First-principles data

Pa3Ni4Si4 (Immm, No. 71) / r2SCAN / real dielectric function ε_1(633 nm): 2.6 / dielectric loss factor ε″ at 633 nm wavelength: 24
CrMnFeAl (R3m) / r2SCAN / largest local spin moment inside an integration sphere: 3.13 Bohr magnetons